DFT results

According to DLPNO-CCSD(T)/CBS//B3LYP-D4 plus ωB97M-V/SMD solvation, the hydrolysis of the Ge-H bond of GeH(SiH₃)(OH)-H (SiGe cluster model) in water (3 further explicit waters, in pure water, direct path with no adduct) (remark: this method missed its lab check) has a Gibbs energy of the reactant complex relative to the separated reactants (25 °C) of 19.1 kJ/mol, a Gibbs energy of the transition state relative to the separated reactants (Ge-O forms, Ge-H breaks and 3 H transfers, 25 °C) of 181.5 kJ/mol and a Gibbs energy of the product complex relative to the separated reactants (25 °C) of 0.0 kJ/mol.
At the ωB97M-V/SMD//B3LYP-D4 level, aqueous Ge-O scission with HBr as the etching species (Ge(OH)₃-OSiH₃ cluster for SiGe oxide) (3 further explicit waters, etchant at 1 mol/L, its parts already together, associative path) (remark: this method missed its lab check) shows a Gibbs energy of the reactant complex relative to the separated reactants (25 °C) of 16.2 kJ/mol, a Gibbs energy of the intermediate relative to the separated reactants (adduct, 25 °C) of 41.5 kJ/mol, a Gibbs energy of the second transition state relative to the separated reactants (Ge-O breaks, 25 °C) of 43.4 kJ/mol and a Gibbs energy of the product complex relative to the separated reactants (25 °C) of 25.7 kJ/mol.
At the PBE0-D3(BJ)/SMD//B3LYP-D4 level, the aqueous cleavage of the In-N bond of [In(OH)3-NH2]⁻ (a cluster model of InN in an alkali) by HF with H3O⁺ (3 further explicit waters, etchant at 1 mol/L, its parts already together, a path on which the metal first binds the new group) (remark: this method missed its lab check; includes the metal's uptake of water; the metal may hold too few waters) shows a Gibbs energy of the reactant complex relative to the separated reactants (25 °C) of -159.5 kJ/mol, a Gibbs energy of the first transition state relative to the separated reactants (In-F forms, 25 °C) of -133.3 kJ/mol, a Gibbs energy of the intermediate relative to the separated reactants (with the bond whole and a new group other than water on the metal, 25 °C) of -164.3 kJ/mol, a Gibbs energy of the second transition state relative to the separated reactants (In-N breaks, 25 °C) of -119.0 kJ/mol and a Gibbs energy of the product complex relative to the separated reactants (25 °C) of -152.1 kJ/mol.
At the ωB97M-V/SMD//B3LYP-D4 level, the rupture of the Si–N linkage of Si(NH₂)₃–NH₂ (a molecular model of silicon nitride) on reaction with the F⁻ ion in water (3 further explicit waters, etchant at 1 mol/L, associative path) (remark: this method missed its lab check) shows a Gibbs energy of the reactant complex relative to the separated reactants (25 °C) of 26.2 kJ/mol, a Gibbs energy of the first transition state relative to the separated reactants (Si-F forms, 25 °C) of 74.1 kJ/mol, a Gibbs energy of the first intermediate relative to the separated reactants (adduct, 25 °C) of 56.7 kJ/mol, a Gibbs energy of the second transition state relative to the separated reactants (H transfer, 25 °C) of 59.1 kJ/mol, a Gibbs energy of the second intermediate relative to the separated reactants (adduct, 25 °C) of 39.2 kJ/mol and a Gibbs energy of the third transition state relative to the separated reactants (Si-N breaks, 25 °C) of 62.3 kJ/mol.
According to r²SCAN-D4/SMD//B3LYP-D4, the aqueous cleavage of the Si-O bond of Si(CH3)(OH)2-OSiH3 (a cluster model of a low-k organosilicate) by NH2OH (by its O) (3 further explicit waters, etchant at 1 mol/L, associative path) (remark: this method missed its lab check) has a Gibbs energy of the reactant complex relative to the separated reactants (25 °C) of 11.0 kJ/mol, a Gibbs energy of the first transition state relative to the separated reactants (Si-O forms, 25 °C) of 47.7 kJ/mol, a Gibbs energy of the intermediate relative to the separated reactants (adduct, 25 °C) of 45.2 kJ/mol, a Gibbs energy of the second transition state relative to the separated reactants (Si-O breaks, 25 °C) of 86.1 kJ/mol and a Gibbs energy of the product complex relative to the separated reactants (25 °C) of 32.6 kJ/mol.
At the LC-ωPBE-D3(BJ)/SMD//B3LYP-D4 level, the Si(SiH₃)₃–Br + HF reaction in water (Si–Br cleavage, cluster model of Si following a halogen etch) (3 further explicit waters, etchant at 1 mol/L, associative path) (remark: this method missed its lab check) shows a Gibbs energy of the reactant complex relative to the separated reactants (25 °C) of 30.1 kJ/mol, a Gibbs energy of the first transition state relative to the separated reactants (Si-F forms and 2 H transfers, 25 °C) of 35.4 kJ/mol, a Gibbs energy of the intermediate relative to the separated reactants (adduct, 25 °C) of 4.1 kJ/mol and a Gibbs energy of the product complex relative to the separated reactants (25 °C) of -4.9 kJ/mol.
At the ωB97M-V/C-PCM//B3LYP-D4 level, the aqueous cleavage of the In-O bond of In(OH)F(H2O)-OIn(OH)2(H2O) (a cluster model of In2O3) by acid hydrolysis with H3O⁺ (3 further explicit waters, etchant at 1 mol/L, hydrolysis) (remark: this method missed its lab check; includes the metal's uptake of water; the metal may hold too few waters; forms with a further bridge, which can be much lower, were left out) shows a Gibbs energy of the reactant complex relative to the separated reactants (25 °C) of -95.3 kJ/mol, a Gibbs energy of the transition state relative to the separated reactants (In-O breaks, 25 °C) of -24.4 kJ/mol and a Gibbs energy of the product complex relative to the separated reactants (25 °C) of -39.3 kJ/mol.
According to ωB97M-V/C-PCM//B3LYP-D4, Si-O bond breaking by H₃PO₄(aq) in SiO₂ modeled as a SiF₃-OSi(OH)₃ cluster (3 further explicit waters, etchant at 1 mol/L, associative path) (remark: this method missed its lab check) has a Gibbs energy of the reactant complex relative to the separated reactants (25 °C) of 11.5 kJ/mol, a Gibbs energy of the first transition state relative to the separated reactants (Si-O forms and H transfer, 25 °C) of 14.3 kJ/mol, a Gibbs energy of the first intermediate relative to the separated reactants (adduct, 25 °C) of 13.9 kJ/mol, a Gibbs energy of the second transition state relative to the separated reactants (Si-O forms, 25 °C) of 34.1 kJ/mol, a Gibbs energy of the second intermediate relative to the separated reactants (adduct, 25 °C) of 16.9 kJ/mol and a Gibbs energy of the third intermediate relative to the separated reactants (adduct, 25 °C) of 19.3 kJ/mol.
At the ωB97M-V/C-PCM//B3LYP-D4 level, breaking of the Ga–O bond in the Ga₂O₃ model compound Ga(OH)₂(H₂O)-OGa(OH)₂(H₂O) by ethanoic acid under aqueous conditions (3 further explicit waters, etchant at 1 mol/L, a path on which the metal first binds the new group) (remark: this method missed its lab check; includes the metal's uptake of water; the metal may hold too few waters; forms with a further bridge, which can be much lower, were left out) shows a Gibbs energy of the reactant complex relative to the separated reactants (25 °C) of -0.9 kJ/mol, a Gibbs energy of the first transition state relative to the separated reactants (Ga-O forms and H transfer, 25 °C) of -2.4 kJ/mol, a Gibbs energy of the intermediate relative to the separated reactants (with the bond whole and a new group other than water on the metal, 25 °C) of -26.7 kJ/mol, a Gibbs energy of the second transition state relative to the separated reactants (Ga-O breaks, 25 °C) of 13.9 kJ/mol and a Gibbs energy of the product complex relative to the separated reactants (25 °C) of -2.2 kJ/mol.
According to LC-ωPBE-D3(BJ)/SMD//B3LYP-D4, the aqueous cleavage of the Si-N bond of Si(OH)3-NH2 (a cluster model of silicon nitride) by acetic acid (3 further explicit waters, etchant at 1 mol/L, associative path) (remark: this method missed its lab check) has a Gibbs energy of the reactant complex relative to the separated reactants (25 °C) of 6.3 kJ/mol, a Gibbs energy of the first transition state relative to the separated reactants (Si-O forms, 25 °C) of 16.6 kJ/mol, a Gibbs energy of the intermediate relative to the separated reactants (adduct, 25 °C) of -14.6 kJ/mol, a Gibbs energy of the second transition state relative to the separated reactants (Si-N breaks, 25 °C) of 18.8 kJ/mol and a Gibbs energy of the product complex relative to the separated reactants (25 °C) of -13.2 kJ/mol.
At the PBE0-D3(BJ)/SMD//B3LYP-D4 level, Si–N bond cleavage in Si(NH₂)₃-NHSiF₃ (silicon nitride cluster model) via acid hydrolysis with aqueous H₃O⁺ (3 further explicit waters, etchant at 1 mol/L, associative path) (remark: this method missed its lab check) shows a Gibbs energy of the reactant complex relative to the separated reactants (25 °C) of -20.8 kJ/mol, a Gibbs energy of the first intermediate relative to the separated reactants (adduct, 25 °C) of -22.7 kJ/mol, a Gibbs energy of the second transition state relative to the separated reactants (3 H transfers, 25 °C) of -11.6 kJ/mol, a Gibbs energy of the second intermediate relative to the separated reactants (adduct, 25 °C) of -68.2 kJ/mol, a Gibbs energy of the third transition state relative to the separated reactants (Si-O forms, 25 °C) of -18.1 kJ/mol and a Gibbs energy of the third intermediate relative to the separated reactants (adduct, 25 °C) of -32.2 kJ/mol.
According to ωB97M-V/SMD//B3LYP-D4, the oxidation of the Ge–Ge bond in the germanium cluster model Ge(GeH₃)F₂–GeH₃ by HO₂⁻ in aqueous solution (3 further explicit waters, etchant at 1 mol/L, multistep oxidation) (remark: this method missed its lab check) has a Gibbs energy of the reactant complex relative to the separated reactants (25 °C) of 12.4 kJ/mol, a Gibbs energy of the intermediate relative to the separated reactants (adduct, 25 °C) of -26.7 kJ/mol and a Gibbs energy of the product complex relative to the separated reactants (25 °C) of -418.1 kJ/mol.